First-principles data

DFT (r2SCAN) run on amorphous oxide of In and Zn in the atomic ratio 5:1, In atom (bonded to 5 O; 3.40 Å from the defect) at an O vacancy holding two H (charge 0; as two H on metals; the missing O was bonded to 2 In and 1 Zn; nearest metals Zn at 1.9 Å, In at 2.2 Å, In at 2.4 Å, Zn at 3.2 Å and In at 3.4 Å) (remark: such values missed their lab check, which had only other elements; a learned potential made the glass; the structure isn't a minimum in HSE06) finished: nuclear quadrupole interaction constant C_Q(¹¹⁵In) = -240 MHz, quadrupolar asymmetry parameter ηQ = 0.55